Simulation summary

Within r²SCAN, a BaFeN3(010) slab (C2/m) (film thickness 8.9 Å) is found to have a net magnetic moment of 0.30 μB per atom.
a FeSeS(001) slab (P213) (film thickness 13.8 Å) was studied in HSE, where its mean distance to the nearest neighbour equals 2.250 Å, its distance between the film's outermost nuclei equals 12.64 Å and its shortest distance between two atoms equals 2.216 Å.
Within GGA-PBEsol, a NbSn2(101) slab (I4/mcm) (film thickness 4.3 Å) is found to have a work function of 4.36 eV.
Within AM05, Ni3AuInBi (P3m1) is found to have a density of states within about 0.2 eV of the Fermi level of 0.471 states/eV per atom.
A neutral Hf-on-Ti antisite in HfWTi2O8 (Cmmm) (24-atom cell) was studied in LAK, where its density of states within about 0.4 eV of the Fermi level equals 0.491 states/eV per atom.
Within TASK, a two-dimensional (2D) nanosheet of PtS2 (P63mc) (4-layer slab) (remark: doubtful) is found to have an ionization potential of 6.16 eV.
TiV2Mn (Immm) was studied in r²SCAN, where its lowest optical phonon at the zone centre (negative if imaginary) equals 194.7 cm⁻¹.
A neutral As-on-P antisite (site 4 of 6) in Ga3AlP3As (Pmm2) (32-atom cell, from the pure elements) was studied in HSE (remark: doubtful: it includes the strain energy of another functional's geometry), where its formation energy equals 0.16 eV.
Within GGA-PBEsol, a Mn substitutional on Cu in Cu2HgSnTe4 (I-42m) (1 in every 8 substituted) (remark: doubtful: the moment doesn't fit the electron count, so bands are partly filled on this k-mesh) is found to have a net spin moment of the cell of 4.75 μB and a largest spin moment on one atom of 3.878 μB.
Within r²SCAN, a Bi substitutional on As (next to 3 Pd and 6 Zr) in ZrPdAs (P31m) (1 in every 9 substituted) (remark: doubtful: the average over energy may be far from the value at the Fermi level itself, and can even change the other way) is found to have a density of states within about 0.4 eV of the Fermi level of 0.580 states/eV per atom.
Within GGA-PBEsol, a TaCo8(110) slab (I4/mmm) (film thickness 10.6 Å) is found to have a surface energy of 2.99 J/m².
Ta7NbAu4 (I4mm) was studied in GGA-PBEsol, where its formation energy equals -0.14 eV per atom.
Pt substituting for Ni in Ti2Ni2Zn3 (R-3m) (1 in 8) was studied in r2SCAN+rVV10, where its density of states within about 0.4 eV of the Fermi level equals 0.449 states/eV per atom.
A Cd substitutional on Ga in Au3Ag3Ga (P63/m) (1 in every 4 substituted) was studied in GGA-PBEsol, where its density of states within about 0.4 eV of the Fermi level equals 0.277 states/eV per atom.
A neutral Cr monovacancy in Cu2Cr3AsS8 (R-3m) (28-atom simulation cell, with respect to the elemental phases) was studied in r²SCAN, where its formation energy equals 5.05 eV.
a MnCo3B2(110) slab (Fmm2) (film thickness 7.2 Å) was studied in HSE, where its calculated band gap equals 0.00 eV.
Within r²SCAN, a HfIr8(110) slab (I4/mmm) (film thickness 11.6 Å) is found to have a surface energy of 2.97 J/m².
Within vdW-DF2, a Mo substitutional on In (site 1 of 2) in InSb-IV (Cmcm) (1 in every 12 substituted) is found to have a density of states within about 0.4 eV of the Fermi level of 0.444 states/eV per atom, a spin polarisation near the Fermi level of 1.34 %, a net spin moment of the cell of 1.957 μB and a largest spin moment on one atom of 1.660 μB.
Hf2Ta3Si4 (P21/c) was studied in HISS, where its density of states within about 0.4 eV of the Fermi level equals 0.262 states/eV per atom.
A neutral Ge monovacancy (4-fold site) in Ba2Pt4NiGe3 (P-4m2) (30-atom simulation cell, with respect to the elemental phases) was studied in r2SCAN+SOC (remark: doubtful: it includes the strain energy of another functional's geometry), where its formation energy equals 1.64 eV.
A Se substitutional on P in MnFe4B2P (Fmmm) (1 in every 4 substituted) was studied in HSE, where its density of states within about 0.4 eV of the Fermi level equals 0.293 states/eV per atom, its spin polarisation near the Fermi level equals -27.43 %, its net spin moment of the cell equals 49.25 μB and its largest spin moment on one atom equals 3.094 μB.
HfTa2MoC4 (C2/m) was studied in r2SCAN+SOC, where its calculated band gap equals 0.00 eV.
Within HSE, a neutral Ga monovacancy in Rh7Ga (Fm-3m) (periodic cell with 32 atoms) is found to have a density of states within about 0.4 eV of the Fermi level of 0.740 states/eV per atom.
Sr2Zn4SnSi3 (P-4m2) was studied in GGA-PBEsol, where its density of states within about 0.4 eV of the Fermi level equals 0.174 states/eV per atom.